Computed values

Compound; Symmetry; Case; Method; Result
CoIrNbRu; F-43m; -; AM05+SOC; total magnetic moment per atom 0.35 μ_B/atom
Pb3Se2Te; P31m; -; N12; formation energy from the elements -0.32 eV atom⁻¹
cubic caesium silver bismuth chloride; -; (001)-plane biaxial strain: -0.75%; DSH; computed smallest direct gap 5.011 eV
InAl5P2As4; P3m1; at 2 GPa; LDA; average electron effective mass 0.33 m₀
WNbPt2; Cmmm; -; BEEF-vdW; minimum optical phonon frequency ω_min at the Γ point (imaginary modes negative) 74.74 cm-1
Ni3Ta; P6_3/mmc; -; r²SCAN; formation energy from the elements -0.32 eV atom⁻¹
BiLuO4; I4_1/amd; -; MS-PBEl; formation energy from the elements -1.74 eV atom⁻¹
β-sodium azide; -; -; evGW0@r²SCAN; computed VBM–CBM gap 7.89 eV
Ba2InPSb; P2_1/m; under an applied pressure of 0.5 GPa; PBEsol; cell volume per atom 33.9 Å3/atom
wolframite indium orthoniobate; -; -; r²SCAN; "shortest center-to-vertex distance in the Nb coordination polyhedron 1.884 angstrom; longest Nb bond length in the first coordination shell 2.156 angstrom"
MgAl2O4 spinel; Fd-3m; +1.5% uniaxial strain along [111], other dimensions held; HSE06; "mean nearest-neighbour distance 1.927 angstrom; shortest center-to-vertex distance in the Al coordination polyhedron 1.919 angstrom; longest Al bond length in the first coordination shell 1.928 angstrom"
Ir2Nb3Ti3; Pmm2; -; r²SCAN; cell volume per atom 16.3 Å3/atom